KAuSe2 (P2/m) by DFT (r2SCAN) -> ρ 5.47 g/cm3, E_hull (compound itself excluded from the hull) 49 meV per atom, crystal binding energy relative to isolated atoms 2.99 eV per atom
monoclinic CsLiPtSe₃ (P2₁/m) by vdW-DF-cx -> ρ 6.23 g/cm3